formula, symmetry, functional, maximum polar LO phonon wavenumber [1/cm]
CaZrTeO6, "P-31c, No. 163", r2SCAN meta-GGA, 731